{"formula": "AgAlSeS", "sg": "I212121", "xc": "r2SCAN meta-GGA", "mean polar LO phonon energy [meV]": 35}
{"formula": "As2Te2O9", "sg": "Cc", "xc": "r2SCAN meta-GGA", "mean polar LO phonon energy [meV]": 62}
{"formula": "In2Li2SiS6", "sg": "Cc", "xc": "r2SCAN meta-GGA", "mean polar LO phonon energy [meV]": 35}
{"formula": "sulvanite NbCu3Te4", "sg": "P-43m", "xc": "r2SCAN+rVV10 and r2SCAN", "mean polar LO phonon energy [meV]": 17}
{"formula": "neodymium oxide fluoride (NdOF)", "sg": "Pnma", "xc": "r2SCAN meta-GGA", "mean polar LO phonon energy [meV]": 55}
{"formula": "I-copper tungsten sulfide", "xc": "r2SCAN+rVV10 and r2SCAN", "mean polar LO phonon energy [meV]": 50}
{"formula": "Ti2Ca2O5Se2", "sg": "C2/m", "xc": "r2SCAN meta-GGA", "mean polar LO phonon energy [meV]": 61}
{"formula": "K2LiAlP2", "sg": "Ibam", "xc": "r2SCAN meta-GGA", "mean polar LO phonon energy [meV]": 36}
{"formula": "Ca2AuAs", "sg": "Fm-3m", "xc": "r2SCAN meta-GGA", "mean polar LO phonon energy [meV]": 22}
{"formula": "Sn2GeSi", "sg": "I-42d", "xc": "r2SCAN meta-GGA", "mean polar LO phonon energy [meV]": 32}
{"formula": "barium titanium phosphide Ba4TiP4", "sg": "P-43n", "xc": "r2SCAN+rVV10 and r2SCAN", "mean polar LO phonon energy [meV]": 29}
{"formula": "barium copper thorium selenide Ba2Cu2ThSe5", "sg": "C2/m", "xc": "r2SCAN+rVV10 and r2SCAN", "mean polar LO phonon energy [meV]": 20}
{"formula": "SnBaOTe", "sg": "Pnma", "xc": "r2SCAN+rVV10 and r2SCAN", "mean polar LO phonon energy [meV]": 21}
{"formula": "SnP2Se6", "sg": "R3", "xc": "r2SCAN+rVV10 and r2SCAN", "mean polar LO phonon energy [meV]": 21}
{"formula": "BaCaAuBi", "sg": "F-43m", "xc": "r2SCAN+rVV10 and r2SCAN", "mean polar LO phonon energy [meV]": 15}
{"formula": "rock-salt CaO", "sg": "Fm-3m", "xc": "r2SCAN meta-GGA", "mean polar LO phonon energy [meV]": 70}
{"formula": "Te2SO7", "sg": "Pmn21", "xc": "r2SCAN+rVV10 and r2SCAN", "mean polar LO phonon energy [meV]": 52}
{"formula": "rock-salt lithium hydride", "xc": "r2SCAN meta-GGA", "mean polar LO phonon energy [meV]": 139}
{"formula": "Bi2Se2S", "sg": "R-3m", "xc": "r2SCAN+rVV10 and r2SCAN", "mean polar LO phonon energy [meV]": 23}
{"formula": "copper tin iridium sulfide CuSnIrS4", "sg": "Imma", "xc": "r2SCAN meta-GGA", "mean polar LO phonon energy [meV]": 24}
{"formula": "cesium hexafluoroaurate(V) (CsAuF6)", "sg": "R-3", "xc": "r2SCAN meta-GGA", "mean polar LO phonon energy [meV]": 17}
{"formula": "AlZn2O2N", "sg": "Cmc21", "xc": "r2SCAN meta-GGA", "mean polar LO phonon energy [meV]": 74}
{"formula": "barium phosphide Ba3P4", "sg": "Fdd2", "xc": "r2SCAN+rVV10 and r2SCAN", "mean polar LO phonon energy [meV]": 23}
{"formula": "orthorhombic silicon(IV) sulfide", "xc": "r2SCAN+rVV10 and r2SCAN", "mean polar LO phonon energy [meV]": 67}